Simulation summary

LDA predicts that ordered Si<sub>0.75</sub>Sn<sub>0.25</sub> (P-4m2, No. 115) (remark: doubtful: the gap is so narrow that the bands may be crossed or inverted) has a theoretical smallest direct gap of 0.390 eV.